Compound	Space group	Case	Method	Cell volume per atom [Å3/atom]
MnFeGe	P6<sub>3</sub>/mmc, No. 194	(0001) biaxial strain, ε = +0.5%	LDA	11